When orthorhombic Ti2TaIr (space group Ama2, No. 40) is calculated with r2SCAN meta-GGA, the E_form is -0.60 eV atom⁻¹. We ran r2SCAN+rVV10 on rhombohedral Sr6PN2 (space group R-3, No. 148) and found that its E_form is -0.72 eV atom⁻¹. We ran r2SCAN+rVV10 on monoclinic AcSBr (space group P21/c, No. 14) and found that its E_form is -2.49 eV atom⁻¹. We ran r2SCAN+rVV10 on cubic AgAl5Te8 (space group F-43m, No. 216) and found that its E_form is -0.42 eV atom⁻¹. When monoclinic C11H12F2O4 (space group C2, No. 5) is calculated with r2SCAN+rVV10, the E_form is -0.45 eV atom⁻¹. As measured, ZnF2 (P42/mnm) has a formation enthalpy of -764.4 kJ/mol (298 K, fluorine bomb calorimetry). We ran r2SCAN+rVV10 on orthorhombic ZnF2 (space group Cmce, No. 64) and found that its E_form is -2.52 eV atom⁻¹. We ran r2SCAN meta-GGA on Sr2SiO3Cl2 (space group I4/m) and found that its E_form is -3.13 eV atom⁻¹. When monoclinic C8H17NO2 (space group P21, No. 4) is calculated with r2SCAN+rVV10, the E_form is -0.33 eV atom⁻¹. We ran r2SCAN+U on monoclinic Eu2Co3O8 (space group C2/m, No. 12) and found that its E_form is -1.91 eV atom⁻¹. When MnAlW2O8 (space group Pc) is calculated with r2SCAN+U, the E_form is -2.40 eV atom⁻¹. When cubic HfFeNiAl (space group F-43m, No. 216) is calculated with r2SCAN meta-GGA, the E_form is -0.43 eV atom⁻¹. When Sr2Zn3InGe4 (space group P-4m2) is calculated with r2SCAN meta-GGA, the E_form is -0.38 eV atom⁻¹. When tetragonal Ba3LaMg4 (space group P4/mmm, No. 123) is calculated with r2SCAN meta-GGA, the E_form is -0.06 eV atom⁻¹. We ran r2SCAN meta-GGA on monoclinic Sr2Au2Al (space group C2/m, No. 12) and found that its E_form is -0.70 eV atom⁻¹. When monoclinic Cs2Si2S5 (space group C2/c, No. 15) is calculated with r2SCAN+rVV10, the E_form is -1.21 eV atom⁻¹. When tetragonal Zr2FePd (space group P4/mmm, No. 123) is calculated with r2SCAN meta-GGA, the E_form is -0.37 eV atom⁻¹. When monoclinic Ni3Pt2Ga2 (space group C2/m, No. 12) is calculated with r2SCAN meta-GGA, the E_form is -0.32 eV atom⁻¹. We ran r2SCAN meta-GGA on Zr3RhGa3 (space group Cmcm) and found that its E_form is -0.73 eV atom⁻¹. We ran r2SCAN+rVV10 on monoclinic C18H14O (space group P21, No. 4) and found that its E_form is 0.07 eV atom⁻¹. When PbGa2UBr8 (space group P2/m) is calculated with r2SCAN+U, the E_form is -1.09 eV atom⁻¹. When trigonal Y3As2Te (space group P-3m1, No. 164) is calculated with r2SCAN+rVV10, the E_form is -1.81 eV atom⁻¹. We ran r2SCAN meta-GGA on tetragonal Ag4BiF10 (space group I4/m, No. 87) and found that its E_form is -1.59 eV atom⁻¹. We ran r2SCAN meta-GGA on rhombohedral YMgSe2 (space group R3m, No. 160) and found that its E_form is -1.70 eV atom⁻¹. When orthorhombic CuAg2Au2Zn (space group Pmc21, No. 26) is calculated with r2SCAN meta-GGA, the E_form is -0.10 eV atom⁻¹.